First-principles data

With r²SCAN+rVV10, we obtain for the (1 2 0) F3 Sb1 surface (space group Ama2) a surface energy γ of 0.37 J m-2.